Simulation summary

HfZr3O8 in R-3m | PET-OMat-S (machine-learned potential) | volume 11 Å³ per atom